Simulation summary

- KPbMn2Br8 [P-3]: r2SCAN+U+rVV10 net moment 0.75 μB per atom